First-principles data

CaRh2Al2 (P4/nmm), neutral Rh vacancy (5-fold site), 30-atom cell by DFT-PBEsol → density of states within about 0.4 eV of the Fermi level 0.401 states/eV per atom
CuMnTe2 (P-4m2) by DFT-PBEsol → density of states within about 0.4 eV of the Fermi level 0.411 states/eV per atom, spin polarisation near the Fermi level 75.38 %, largest spin moment on one atom 3.909 μB
WSi5C6 (Pmm2) by DFT-HSE06 → density of states within about 0.4 eV of the Fermi level 0.130 states/eV per atom
Mo3ReS6Te2 (Pmm2) by r2SCAN+D3(BJ) → density of states within about 0.4 eV of the Fermi level 0.255 states/eV per atom
Mg5Zn4 (I4/mmm), In substituting for Zn, 1 in 12 by HISS → density of states within about 0.4 eV of the Fermi level 0.291 states/eV per atom
Ta<sub>2</sub>Au (Fmmm), Zr substitutional on Ta, 5.56% Zr by optB88-vdW → density of states within about 0.4 eV of the Fermi level 0.677 states/eV per atom
W2N (P63/mmc), neutral W vacancy, 24-atom cell by DFT-r2SCAN → density of states within about 0.4 eV of the Fermi level 0.500 states/eV per atom
Mg<sub>2</sub>TaAlB<sub>8</sub> (P6/mmm), neutral antisite Mg on the Al sublattice, 48-atom cell by v2-sregTM → density of states within about 0.4 eV of the Fermi level 0.168 states/eV per atom
Mg<sub>2</sub>Ni<sub>3</sub>In<sub>3</sub> (P6<sub>3</sub>/mcm), neutral Mg interstitial, 32-atom cell by DFT-r2SCAN → density of states within about 0.4 eV of the Fermi level 0.308 states/eV per atom
Y3ZnAl2 (P4/mmm), Ga substituting for Al, 1 in 8 by BEEF-vdW → density of states within about 0.4 eV of the Fermi level 0.602 states/eV per atom
Zr<sub>3</sub>NbCo<sub>8</sub> (Cm) by SCAN+rVV10 (remark: doubtful: the average over energy may be far from the value at the Fermi level itself, and can even change the other way) → density of states within about 0.4 eV of the Fermi level 1.223 states/eV per atom
CdI2-type titanium ditelluride by HISS → density of states within about 0.4 eV of the Fermi level 0.234 states/eV per atom
BaPtZn<sub>3</sub> (I4mm) by r2SCAN+SOC → density of states within about 0.4 eV of the Fermi level 0.482 states/eV per atom
Pt<sub>4</sub>Cu<sub>3</sub> (R3) by DFT-PBEsol → density of states within about 0.4 eV of the Fermi level 0.797 states/eV per atom
Ta<sub>3</sub>WRu<sub>2</sub> (P4/mmm), neutral Ru monovacancy, 24-atom cell by DFT-PBEsol → density of states within about 0.4 eV of the Fermi level 0.648 states/eV per atom
ordered Ta<sub>0.5</sub>Nb<sub>0.5</sub>N (P-3m1) by WC → density of states within about 0.4 eV of the Fermi level 0.293 states/eV per atom
TiPt<sub>2</sub>S<sub>2</sub>Se<sub>4</sub> (P-3m1) by GFN1-xTB (tight binding) (remark: doubtful: it relaxed to a cell whose proportions differ from the given one's by over 8%) → density of states within about 0.4 eV of the Fermi level 1.014 states/eV per atom
PtCuAl<sub>6</sub> (Pmmm) by OFR2 → density of states within about 0.4 eV of the Fermi level 0.323 states/eV per atom
Mg<sub>6</sub>LaCu<sub>2</sub> (P4/mmm), Mn substitutional on Cu, 25% Mn by PBEsol+SOC (remark: doubtful: the k-mesh, or the interpolation on it, may be too coarse) → density of states within about 0.4 eV of the Fermi level 0.589 states/eV per atom
FeNiAs (P31m), neutral interstitial H, 27-atom cell by DFT-HSE06 (remark: not the ground state) → density of states within about 0.4 eV of the Fermi level 0.256 states/eV per atom, spin polarisation near the Fermi level 13.86 %, net spin moment of the cell 24.84 μB, largest spin moment on one atom 3.250 μB
HfMoN (P3m1), neutral N vacancy, 27-atom cell by DFT-PBEsol → density of states within about 0.4 eV of the Fermi level 0.430 states/eV per atom
Co<sub>3</sub>AgCu<sub>3</sub> (I4mm), Li substitutional on Cu (next to 4 Co and 8 Cu), 1 in 15 by r2SCAN+rVV10 → density of states within about 0.4 eV of the Fermi level 0.520 states/eV per atom, spin polarisation near the Fermi level -50.05 %, net spin moment of the cell 27.64 μB, largest spin moment on one atom 1.953 μB
Sn<sub>5</sub>Ge<sub>8</sub>Si (Cm), neutral Ge monovacancy (site 6 of 8), 42-atom cell by DFT-PBEsol → density of states within about 0.4 eV of the Fermi level 0.193 states/eV per atom
Ir3Si (I4/mcm) by DFT-PBEsol → density of states within about 0.4 eV of the Fermi level 0.580 states/eV per atom